Simulation summary

Within HSE06 hybrid DFT, ZrCo2Si2 in I4/mmm is found to have an electronic DOS in a window of about ±0.4 eV centered on the Fermi energy of 0.297 states/eV per atom.